Computed values

r2SCAN gives a Ga atom (neighbours O at 1.84, 1.85 and 1.86 Å; H at 1.67 Å; nearest metal Zn at 2.94 Å; 1.67 Å from the defect) at an O vacancy holding one H (charge +1; as H on metal; the missing O was bonded to 3 Ga; nearest metals Ga at 1.7 Å, Ga at 1.9 Å, Ga at 2.4 Å, Ga at 3.6 Å and Ga at 3.8 Å) in In-Ga-Zn oxide (amorphous, 1:4:1 metal atomic ratio) (remark: such values missed their lab check; a learned potential made the glass) a quadrupole coupling C_Q of ⁷¹Ga of 28.4 MHz and a field-gradient asymmetry η of 0.35.

LAK on r²SCAN geometries predicts that a Ga atom (bonded to 4 O; 3.19 Å from the defect) at interstitial H (charge -1; as a hydroxyl; nearest metals Ga at 2.5 Å, Ga at 2.6 Å, Ga at 2.9 Å, Ga at 3.2 Å and Ga at 3.2 Å) in Ga2O3 in the amorphous phase (remark: such values missed their lab check; a learned potential made the glass; it may ionize in a larger cell; metals trap two of the electrons) has a quadrupole coupling C_Q of ⁷¹Ga of -14.9 MHz.